DFT results

PBE predicts that cubic CTiO₄ in No. 216 has a volume of 16.7 Å³/atom.